DFT results

Task: estimate the HSE06 ΔSCF on r2SCAN+rVV10 geometries result for the hydroxyl-covered (0001) face of alpha-Al2O3 bearing 15.3 bridged OH groups per square nanometre (remark: its calibration, in a metal, may not carry over).
Answer: Al 2p3/2 core-level binding energy of an interior atom about 4 Å below the surface (relative to vacuum, calibrated against one experimental peak) 77.42 eV

Task: estimate the HSE06 ΔSCF on r2SCAN+rVV10 geometries result for an Al atom (bonded to H and 3 Cl) of intact adsorbed AlCl3 on Si0.5Ge0.5(100)-(2×1), with one H on each dimer atom (coverage 0.82 per nm²) (remark: its lab check passed, but had no case like this; one random arrangement of the alloy; its calibration, in a metal, may not carry over).
Answer: Al 2p3/2 core ionization energy (relative to the vacuum level of the surface with no adsorbate, calibrated using one experimental peak) 79.62 eV

Q: What does RPBE ΔSCF on r2SCAN+rVV10 geometries give for an Al atom (in CH3Al; bonded to C, and to 3 Ru of the surface) of reacted AlMe2Cl (split into CH3Al (on Ru), CH3 (on Ru) and Cl (on Ru)) on uncovered (0001) face of ruthenium (adsorbed at an areal density of 0.99/nm²) (remark: its lab check passed, but had no case like this; its calibration, in a metal, may not carry over; other products may be lower)?
A: The BE(Al 2p3/2) relative to the Fermi edge with single-line experimental calibration is 72.24 eV.

Task: estimate the PBEsol ΔSCF on r2SCAN+rVV10 geometries result for a surface Al atom (bonded to 6 Ru and 3 Al, and to Ti of the adsorbate; level with the adsorbate-free surface's top heavy atom) beside intact adsorbed Ti(NMe2)4 on RuAl(110) (clean surface) (adsorbed at an areal density of 1.00/nm²) (remark: its lab check passed, but had no case like this; its calibration, in a metal, may not carry over).
Answer: BE(Al 2p3/2) relative to the Fermi edge with single-line experimental calibration 72.01 eV

Task: estimate the PBEsol ΔSCF on r2SCAN+rVV10 geometries result for an Al atom (in C2H6Al; bonded to 2 C, and to O of the surface) of reacted AlMe3 (split into C2H6Al (on O) and CH3 (on Si)) on amorphous SiO2 surface at a coverage of 4.1 Si-CH3 groups per nm² (adsorbed at an areal density of 0.69/nm²) (remark: its lab check passed, but had no case like this; one small patch, and a learned potential made the glass; its calibration, in a metal, may not carry over; other products may be lower).
Answer: Al 2p3/2 core ionization energy (relative to the vacuum level of the surface with no adsorbate, calibrated using one experimental peak) 79.11 eV

Q: What does PBEsol ΔSCF on r2SCAN+rVV10 geometries give for a surface Al atom (bonded to 6 Ni and 2 Al, and to O of the adsorbate; 0.2 Å above the adsorbate-free surface's top heavy atom) beside intact adsorbed Si(OEt)4 on NiAl(110) (clean surface) (adsorbed at an areal density of 1.08/nm²) (remark: its lab check passed, but had no case like this; partly dissociated, with a bond stretched by over 18%; its calibration, in a metal, may not carry over)?
A: The BE(Al 2p3/2) relative to the Fermi edge with single-line experimental calibration is 72.89 eV.

Q: What does HSE06 ΔSCF on r2SCAN+rVV10 geometries give for a surface Al atom (bonded to 3 N, and to C of the adsorbate; level with the adsorbate-free surface's top heavy atom; one of 2 alike) beside intact adsorbed RuCp2 on AlN(10-10) (clean surface) (adsorbed at an areal density of 1.08/nm²) (remark: its lab check passed, but had no case like this; partly dissociated, with a bond stretched by over 18%; its calibration, in a metal, may not carry over)?
A: The Al 2p3/2 core ionization energy (relative to the vacuum level of the surface with no adsorbate, calibrated using one experimental peak) is 77.84 eV.

Q: What does r2SCAN ΔSCF on r2SCAN+rVV10 geometries give for an Al atom (in C4H10AlO; bonded to O and C, and to Si of the surface) of reacted AlMe2(OiPr) (split into C4H10AlO (on Si) and CH3 (on Si)) on p(2×2) asymmetric-dimer reconstruction of clean Si(100) (adsorbed at an areal density of 0.85/nm²) (remark: its lab check passed, but had no case like this; its calibration, in a metal, may not carry over; other products may be lower)?
A: The Al 2p3/2 core ionization energy (relative to the vacuum level of the surface with no adsorbate, calibrated using one experimental peak) is 79.26 eV.

Task: estimate the PBEsol ΔSCF on r2SCAN+rVV10 geometries result for an Al atom (in C2H6Al; bonded to 2 C, and to 3 Rh of the surface) of reacted AlHMe2 (split into C2H6Al (on Rh) and H (on Rh)) on uncovered (111) face of rhodium (adsorbed at an areal density of 1.01/nm²) (remark: its lab check passed, but had no case like this; its calibration, in a metal, may not carry over; other products may be lower).
Answer: BE(Al 2p3/2) relative to the Fermi edge with single-line experimental calibration 72.42 eV

Task: estimate the PBEsol ΔSCF on r2SCAN+rVV10 geometries result for an Al atom (bonded to 3 Cl, and to N of the surface) of intact adsorbed AlCl3 on TiN(100) (clean surface) (adsorbed at an areal density of 0.86/nm²) (remark: its lab check passed, but had no case like this; its calibration, in a metal, may not carry over).
Answer: BE(Al 2p3/2) relative to the Fermi edge with single-line experimental calibration 75.09 eV

Task: estimate the PBEsol ΔSCF on r2SCAN+rVV10 geometries result for a surface Al atom (bonded to 6 Al, and to Cl and Zr of the adsorbate; 0.3 Å above the adsorbate-free surface's top heavy atom; one of 2 alike) beside intact adsorbed ZrCl4 on bare Al(111) (coverage 0.91 per nm²) (remark: its lab check passed, but had no case like this).
Answer: BE(Al 2p3/2) relative to the Fermi edge with single-line experimental calibration 73.13 eV and Al 2p3/2 BE shift from the substrate signal 0.48 eV

Q: What does PBEsol ΔSCF on r2SCAN+rVV10 geometries give for an Al atom (in CH3Al; bonded to C, and to 3 Si and 3 Co of the surface) of reacted AlHMe2 (split into CH3Al (on Co and Si), H (on Co and Si) and CH3 (on Si)) on clean CoSi2(111) surface with Si–Co–Si trilayer termination (adsorbed at an areal density of 0.91/nm²) (remark: its lab check passed, but had no case like this; its calibration, in a metal, may not carry over; other products may be lower)?
A: The BE(Al 2p3/2) relative to the Fermi edge with single-line experimental calibration is 72.71 eV.